DFT results

| Crystal | System | Theory | Remark | Reaction energy for chemisorption from the gas, with reaction at the surface (negative = exothermic) [eV] |
|---|---|---|---|---|
| OH/α-cristobalite SiO2(101) with 4.9 Si–CH3 nm⁻² | coverage 0.61 per nm², reacted: its O on 1 Si, CH3 came loose from the slab, and in the surface 1 Si-C bond opened | r2SCAN+rVV10 | not checked against measurements; other products may be lower | -2.10 |
| HI adsorbed on Si(100)-(2×1), with one OH and one H on each dimer, and every OH on the same side of the row | coverage 0.85 per nm², reacted: split into I (on Si) and H (on Si), 1 I-H bond opened | rev-vdW-DF2//r2SCAN+rVV10 | not checked against measurements; other products may be lower | -0.54 |
| F2 adsorbed on the amorphous Al2O3 surface carrying 7.2 OH per square nanometre | coverage 0.90 per nm², reacted: split into 2 × F (on Al), 1 F-F bond opened | r2SCAN+rVV10 | not checked against measurements; one small patch, and a learned potential made the glass; the surface is metastable, as it has a lower form; other products may be lower | -4.08 |
| HfBr4 on the hydroxylated (-111) facet of monoclinic-phase HfO2 bearing both terminal (2.3 nm⁻²) and bridging (2.3 nm⁻²) OH | coverage 0.76 per nm², reacted: split into HfBr3 (on Hf and O) and Br (on Hf), 1 Br-Hf bond opened | r2SCAN+rVV10 | not checked against measurements; other products may be lower | -3.33 |
| BuPO3H2 adsorbed on Si0.5Ge0.5(100)-(2×1), with one H on each dimer atom | coverage 0.41 per nm², reacted: split into C4H10PO3 (on Si) and H (on Ge), 1 O-H bond opened | RPBE-D3//r2SCAN+rVV10 | not checked against measurements; one random arrangement of the alloy; other products may be lower | -0.97 |